When BiLu2O2 (No. 164) is calculated with r²SCAN+rVV10, the calculated density is 10.87 g cm⁻³ and the energy relative to competing phases is 93 meV per atom. When HfY2CaSe6 (No. 12) is calculated with G0W0 from r²SCAN (with r²SCAN's spin-orbit coupling added), the calculated smallest direct gap from G0W0 with spin-orbit coupling is 3.28 eV and the calculated minimum direct gap minus fundamental gap from G0W0 with spin-orbit coupling is 0.57 eV. When Ru2HfY (No. 123) is calculated with r2SCAN, the Wulff-shape surface energy Σγ_hkl A_hkl/ΣA_hkl is 2.14 J/m², the largest {hkl} Wulff area fraction is 18 %, the equilibrium morphology flatness is 1.02, the elongation of the Wulff polyhedron is 1, the degree of sphericity of the equilibrium crystal habit is 0.97 and the 5 nm particle formation energy is -0.301 eV/atom. When SnCaKRbO4 (No. 82) is calculated with HSE06, the calculated smallest valence-to-conduction band separation at the same k-point is 4.36 eV, the calculated density is 3.62 g cm⁻³ and the energy relative to competing phases is 38 meV per atom. When MgCuAgSiS4 (No. 7) is calculated with HSE06, the calculated smallest valence-to-conduction band separation at the same k-point is 3.19 eV, the calculated E_gap with SO coupling is 3.13 eV, the calculated density is 3.58 g cm⁻³ and the energy relative to competing phases is -8 meV per atom. When RbPb2Br5 (I4/mcm) is calculated with r²SCAN+rVV10, the bulk modulus is 21 GPa. When a (110) slab of Pt7Sc (No. 225) is calculated with r2SCAN, the E_vac − EF is 4.97 eV. When ScAl3C3 (R3m) is calculated with r2SCAN, the calculated density is 3.30 g cm⁻³ and the energy of cohesion is 5.84 eV/atom. When the (11-20) surface of SrY4Si3O13 (P63) is calculated with r2SCAN, the E_surf is 1.34 J/m². In experiments on CuAlS2 (I-42d), the density is 3.45 g/cm³. When chalcopyrite CuAlS2 (I-42d) is calculated with r²SCAN+rVV10, the calculated density is 3.54 g cm⁻³, the energy relative to competing phases is -54 meV per atom and the energy of cohesion is 4.47 eV/atom. When Sn2Ti3C2 (No. 164) is calculated with r2SCAN, the ΔHf is -0.70 eV/atom. We ran r²SCAN+rVV10, against HSE06's band edges on interstitial H in NbS2Br2 (C2/m) and found that its donor level below the CBM is 1.70 eV, its energy of the defect's acceptor level (E_VBM = 0) is 1.06 eV, its deepest defect transition level, from the nearer of the VBM and CBM is 1.06 eV and its defect formation energy of interstitial hydrogen in the +1 charge state for EF at the top of the valence band is 1.17 eV. When Ru3Pt (R-3m) (no spin) is calculated with r2SCAN, the bulk modulus is 317 GPa. We ran r2SCAN on RaBaWO5 (C2/m) and found that its ΔHf is -2.78 eV/atom. When BeZnHgTe3 (No. 20) is calculated with HSE06, the calculated smallest valence-to-conduction band separation at the same k-point is 1.97 eV and the calculated E_gap with SO coupling is 1.66 eV. When Al2MgCaTe2S3 (No. 156) is calculated with r²SCAN+rVV10, the shear modulus G is 20 GPa and the Young's modulus is 50 GPa.